{"formula": "NaLaSe2", "sg": "P-3m1", "xc": "WC", "energy of formation [eV per atom]": -1.72}
{"formula": "AcInTe2", "sg": "P21/m", "xc": "PBEsol+SOC", "theoretical band gap [eV]": 1.14}
{"formula": "RbLiNa2SeS", "sg": "Imm2", "xc": "PBEsol", "hole mass (harmonic mean over directions) [m_e]": 0.769}
{"formula": "Hf3TiRh4Bi4", "sg": "P-43m", "xc": "PET-OMat-S (machine-learned potential)", "lowest optical phonon at the zone centre (negative if imaginary) [cm⁻¹]": 62.21}
{"formula": "Hf2NbSb", "sg": "P4/mmm", "xc": "HSE06", "remark": "without LO-TO splitting", "top optical phonon [cm⁻¹]": 207}
{"formula": "ZnY2ScC", "sg": "P4/mmm", "xc": "HSE06", "energy of formation [eV per atom]": -0.44}
{"formula": "CuAl2Se3Cl", "sg": "Cm", "xc": "r²SCAN", "remark": "without LO-TO splitting", "top optical phonon [cm⁻¹]": 471}
{"formula": "SrCaSn2TeS3", "sg": "Pm", "xc": "PBEsol", "energy of formation [eV per atom]": -1.16}
{"formula": "In4SbAsBi2", "sg": "I-4", "xc": "MACE-MPA-0 (machine-learned potential)", "remark": "without LO-TO splitting", "top optical phonon [cm⁻¹]": 185}
{"formula": "WVC2", "sg": "P31m", "xc": "PET-OMat-S (machine-learned potential)", "bulk modulus [GPa]": 289}
{"formula": "Ir5Ni", "sg": "P4/mmm", "xc": "HSE06", "volume [Å³ per atom]": 13.4}
{"formula": "ZnAg", "sg": "R-3m", "xc": "r²SCAN", "density of states within about 0.2 eV of the Fermi level [states/eV per atom]": 0.266, "mean Fermi velocity [10⁵ m/s]": 12.71, "Drude plasma energy (mean over directions) [eV]": 9.087, "Drude plasma energy (in the basal plane) [eV]": 8.871, "Drude plasma energy (along c) [eV]": 9.505, "resistivity times mean free path, ρλ (mean over directions) [10⁻¹⁶ Ω m²]": 8.509}